Simulation summary

formula; symmetry; case; theory; DOS near EF (about ±0.4 eV) [states/eV per atom]
orthorhombic Ge1 Rh5 Sc6; Immm, orthorhombic; neutral Ge-on-Rh antisite defect (site 3 of 3), 24-atom supercell; HSEsol; 0.408